First-principles data

crystal; space group; theory; theoretical band gap including spin-orbit coupling [eV]
YbSiCl; P-3m1; r2SCAN+rVV10; 0.00
Ba2AuGa; P2_1/m, no. 11; DFT-r2SCAN; 0.00
V8WMo4; Cm; DFT-r2SCAN; 0.00
KNaPo5; Cm; r2SCAN+rVV10; 0.00
IrSb; P63/mmc; DFT-HSE06; 0.00
BaAu2As2; C2/m, no. 12; DFT-HSE06; 0.00
Ca2Pd4SnGe3; P-4m2, no. 115; DFT-r2SCAN; 0.00
TaNi5; Cmmm; DFT-r2SCAN; 0.00
SnNb4Se8; C2/m, no. 12; DFT-HSE06; 0.00
AgAu5Zn4; P4/mmm, no. 123; DFT-r2SCAN; 0.00
IrNb3S8; C2/m, no. 12; DFT-HSE06; 0.00
BaZnSn; P6_3/mmc, no. 194; DFT-r2SCAN; 0.00
HfMoC2; R3m, no. 160; DFT-r2SCAN; 0.00
LaIn2S4; Cmcm; DFT-HSE06; 0.00
AgSnSi2Te6; C2/c, no. 15; DFT-HSE06; 0.00
SrBi2Cu2O4Te2; I4/mmm, no. 139; DFT-HSE06; 0.00